Formula; Space group; Functional; Shear modulus of elasticity [GPa]; Tensile modulus [GPa]
ZnTiN2; Pna21; r2SCAN meta-GGA; 61; 163
Hf2MnCo5B2; No. 127; r2SCAN meta-GGA; 134; 333
NbV2S; No. 63; r2SCAN meta-GGA; 100; 258
SrCu3Si2; No. 12; r2SCAN meta-GGA; 43; 112